Relaxed structures from a DFT study of the aqueous cleavage of the Si-C bond of Si(OH)3-CH3 (a cluster model of a low-k organosilicate) by HF2⁻; 1 further explicit water

They can include metastable forms and fragments. Learned potentials proposed many of the starting structures.

The reactants' complex (1 C, 2 F, 9 H, 4 O and 1 Si atoms, charge -1, singlet), relaxed in B3LYP-D4 in a continuum of water:
17
pbc="F F F"
O 1.743 0.17 0.406
Si 0.212 -0.013 1.008
O -0.725 1.281 0.596
O -0.458 -1.398 0.405
C 0.323 -0.115 2.843
F 1.774 -0.411 -2.272
F -0.392 -1.197 -2.275
O -1.777 1.063 -1.923
H 1.869 0.016 -0.556
H -1.122 1.287 -0.311
H -0.512 -1.458 -0.578
H -0.675 -0.25 3.288
H 0.958 -0.961 3.15
H 0.76 0.809 3.256
H 0.779 -0.788 -2.317
H -1.308 0.231 -2.176
H -1.452 1.734 -2.542

The products' complex (1 C, 2 F, 9 H, 4 O and 1 Si atoms, charge -1, singlet), relaxed in B3LYP-D4 in a continuum of water:
17
pbc="F F F"
O -0.282 -1.151 -2.446
Si 0.797 -0.277 -1.58
O 0.307 1.23 -1.324
O 1.26 -1.075 -0.249
C -2.175 -0.545 0.7
F 2.052 -0.254 -2.603
F 0.729 2.417 0.772
O 1.542 0.332 1.984
H -1.147 -1.326 -2.045
H 0.49 1.743 -0.436
H 1.405 -0.579 0.61
H -1.694 -1.532 0.656
H -3.095 -0.61 1.3
H -2.428 -0.215 -0.319
H -1.485 0.178 1.156
H 2.469 0.452 2.237
H 1.253 1.214 1.589

An intermediate (1 C, 2 F, 9 H, 4 O and 1 Si atoms, charge -1, singlet), relaxed in B3LYP-D4 in a continuum of water:
17
pbc="F F F"
O 0.928 -1.94 0.753
Si 0.731 -0.361 0.189
O -1.045 -0.665 -0.019
O 0.805 -0.09 -1.488
C 0.438 1.047 1.39
F 2.483 -0.119 0.264
F -2.481 -1.121 1.831
O -1.149 1.326 -2.789
H 1.853 -2.147 0.951
H -1.253 -1.303 -0.718
H 1.701 0.106 -1.797
H -0.604 1.128 1.731
H 1.089 0.941 2.273
H 0.712 2 0.907
H -1.842 -0.924 1.025
H -0.453 0.814 -2.31
H -1.912 1.307 -2.193
